Calculated properties

Task: estimate the r2SCAN+rVV10 result for a vacancy on an inner site of N in free-standing monolayer MoSi2N4 (remark: such values missed their lab check).
Answer: transition level above valence band (+1/0) 0.61 eV, transition level below conduction band (+1/0) 1.30 eV, transition level relative to the vacuum level (+1/0) -4.87 eV, transition level above valence band (0/-1) 1.42 eV, transition level below conduction band (0/-1) 0.48 eV and transition level relative to the vacuum level (0/-1) -4.05 eV

Task: estimate the RPBE//rev-vdW-DF2 result for the NCCN adsorbate on Rh(211) (remark: the same calculation in rev-vdW-DF2 missed its lab check).
Answer: formation energy (against NH3(g), CH4(g) and H2(g)) 5.64 eV

Q: What does r2SCAN give for a N_i-P_N pair in wurtzite GaN in P63mc, hexagonal (charge +1, atom: P with 2 N at 1.74 to 1.78 Å and 4 Ga at 2.11 to 2.67 Å, part of the defect)?
A: The Bader charge of P (ground state) is 0.91 e.

Q: What does dielectric-dependent range-separated hybrid r2SCAN give for Zn_W in free-standing monolayer 2H-WS2 (remark: such values missed their lab check)?
A: The transition level above valence band (+1/0) is 0.56 eV, the transition level below conduction band (+1/0) is 2.37 eV, the transition level relative to the vacuum level (+1/0) is -5.87 eV, the transition level above valence band (0/-1) is 1.53 eV, the transition level below conduction band (0/-1) is 1.40 eV and the transition level relative to the vacuum level (0/-1) is -4.90 eV.

Task: estimate the PBEsol result for Y on Mg's site in MgO in Fm-3m (charge +1).
Answer: distance from Y to O (the 6 nearest O) 2.18 Å and stretching force constant between Y and O (the 6 nearest O) 6.3 eV/Å²

Q: What does CCSD(T)//ωB97X-D3(BJ) give for the gas-phase dissociative ionization e⁻ + c-C4H7F → C4H7⁺ (SMILES [CH]1CCC1) + F + 2 e⁻ (parent molecule: fluorocyclobutane)?
A: The thermochemical threshold energy at 0 K is 11.88 eV.

Q: What does B2GP-PLYP-D3(BJ)//ωB97X-D3(BJ) give for the gas-phase dissociation Zr(NH2)2(NMe2)2 → Zr(NH2)(NMe2)2 + NH2 (remark: not checked against measurements)?
A: The bond dissociation energy at 0 K is 4.25 eV.

Task: estimate the r2SCAN ΔSCF on r2SCAN+rVV10 geometries result for an O atom (in O2; bonded to O, and to Ir of the surface) of reacted O3 (split into O2 (on Ir) and O (on Ir)) on Ir(111), with a quarter layer of O in fcc hollows (2×2) (coverage 0.98 per nm²) (remark: other products may be lower).
Answer: core-level O 1s binding energy (from the Fermi level, calibrated to one measured line) 530.61 eV

Q: What does r2SCAN give for an In atom (with a share of the trapped electrons; neighbours O at 2.13, 2.16, 2.18 and 2.23 Å; nearest metal Zn at 3.03 Å; 1.96 Å from the defect) at an O vacancy (charge 0; the missing O was bonded to 3 In and 1 Zn; nearest metals Zn at 1.9 Å, In at 2.0 Å, In at 2.1 Å, In at 2.3 Å and In at 3.7 Å) in amorphous InGaZnO_x (In/Ga/Zn molar ratio 4/1/1) (remark: not checked against measurements; a learned potential made the glass; it may ionize in a larger cell; with the core hole its sign may differ)?
A: The initial-state In 1s binding-energy shift (relative to its element's mean in the defect-free film) is 0.48 eV and the initial-state In 1s binding-energy shift (relative to the same atom without the defect) is 0.28 eV.

Task: estimate the RPBE//r2SCAN+rVV10 result for the reaction O(surface) + Cl2(g) → 2 Cl(surface) + 1/2 O2(g) on initially bare RuO2(110) with 3.4 O per nm² removed and 2 Cl put in place of each (1.18 nm² surface cell) (remark: not checked against measurements; its electronic state is in doubt).
Answer: mean reaction energy (from zero up to this coverage) -0.75 eV

Q: What does transition-state theory with Eckart tunneling on r2SCAN-D4//ωB97X-D3(BJ) give for the gas-phase reaction of IrH(CO)3 with H2O giving the oxidative-addition product IrH2(OH)(CO)3 (remark: the same calculation in ωB97M-V missed its lab check on rates; may be far slower at low pressure)?
A: The log10 of the rate constant in cm³ molecule⁻¹ s⁻¹ (100 °C, high-pressure limit) is -29.6, the log10 of the rate constant in cm³ molecule⁻¹ s⁻¹ (200 °C, high-pressure limit) is -26.3, the log10 of the rate constant in cm³ molecule⁻¹ s⁻¹ (300 °C, high-pressure limit) is -24.0 and the log10 of the rate constant in cm³ molecule⁻¹ s⁻¹ (400 °C, high-pressure limit) is -22.4.

Q: What does optB88-vdW//rev-vdW-DF2 give for H atom transfer from adsorbed Ta(CH3) to the Al-terminated Al3Ta(110) surface, leaving Ta(CH2)* (remark: the same calculation in rev-vdW-DF2 missed its lab check; the barrier may be too low, as DFT didn't follow the whole path)?
A: The activation barrier from the adsorbed reactant is 0.72 eV.